Computed values

formula & space group & functional & DOS within ~0.4 eV of E$_F$ [states/eV per atom] & DOS spin polarization near E$_F$ [%] & highest spin magnetic moment among all atomic sites [Bohr magnetons] \\
\hline
OsAs$_6$O$_{12}$ & R$\bar{3}$ & r2SCAN+D3(BJ) & 0.158 & 96.15 & 1.420 \\